First-principles data

Within PBE+D3(BJ), Nb2O3Se (P3m1) is found to have a DOS within ~0.4 eV of EF of 0.696 states/eV per atom.
orthorhombic ordered ZnS0.4Se0.4Te0.2 (Imm2) was studied in MACE-MPA-0 (machine-learned potential), where its bulk elastic modulus equals 56 GPa.
In5PAs4 (R3m) was studied in GGA-PBE (remark: without LO-TO splitting), where its top zone-centre optical mode equals 296 cm⁻¹.
The (001) surface of bcc Nb (19.6 Å slab) was studied in MS2, where its DOS within ~0.2 eV of EF equals 1.254 states/eV per atom.
Within HSE03, the (11-20) surface of trigonal InBNP (P3m1) (10.1 Å slab) is found to have a calculated energy band gap of 0.80 eV.
The (001) surface of monoclinic ordered Zr0.5Ti0.5O2 (P2_1) (15.4 Å slab) was studied in RPBE, where its ionization energy equals 3.91 eV.
Within PBE+D3(BJ), monoclinic ordered Hf0.75Zr0.25SeTe (Cm) is found to have a mean separation ⟨d⟩ between selenium and its 3 closest neighbors of 2.671 Å.
Within r²SCAN, a sulfur-on-nitrogen substitution (SN) (next to 2 Ge and 1 Si) in hexagonal ordered Ge1.5Si1.5N4 (P-6) (substitution level 1/16) (remark: doubtful: it includes the strain energy of another functional's geometry) is found to have a substitution energy E_sub of 4.10 eV.
The (010) surface of Ta2O5 (Cmmm) (13.1 Å film) was studied in GGA-PBEsol, where its E_vac − E_CBM equals 4.78 eV. As measured, Ta2O5 (phase not stated) has an electron affinity of 3.3 eV.
A neutral silver antisite on the cadmium site (AgCd) in cubic LiAg2Cd (Fm-3m) (32-atom simulation cell, with respect to the elemental phases) was studied in SevenNet-0 (machine-learned potential), where its energy of formation equals 0.23 eV.
hexagonal AlBNP (P-6m2) was studied in PBE+D3, where its calculated E_gap (HOMO-LUMO) equals 0.124 eV.
Within optB88-vdW, 1T-NbS2 (remark: doubtful: it includes the strain energy of another functional's geometry) is found to have a formation energy of -1.22 eV atom⁻¹. Experimentally, NbS2 (phase not stated) has a formation enthalpy of -356 kJ/mol (298.15 K).